bare W(110) surface versus an amorphous Si3N4 surface with 4.3 NH2 per nm² and 4.3 NH per nm², initial uptake of Hf(NO3)4 after the inhibitor acetylacetone (enol) (100 Pa; a layer with a one-molecule gap in each cell wherever it stays), precursor at 10 Pa by transition-state theory on rev-vdW-DF2//r²SCAN+rVV10 (no better than guessing on published processes) (remark: this method missed its lab check on sticking probabilities; first steps on ideal surfaces, not a film's selectivity; one patch of a glass that a learned potential made; the slab has a lower form; this approach missed its lab check on selectivity; uptake on Si3N4 may be too high; uptake on W(110) may be too high) => log10 of the uptake rate on W(110) over that on Si3N4 (250 °C) 2.7, log10 of the uptake rate on W(110) over that on Si3N4 (350 °C) 3.4